Computed values

Calculations on the elementary step CH2NH* + * → CH2* + NH* on Rh(111) with RPBE//rev-vdW-DF2 yield an activation energy from the adsorbed reactant of 1.38 eV and a saddle-point energy with respect to the gaseous reactant of 0.57 eV.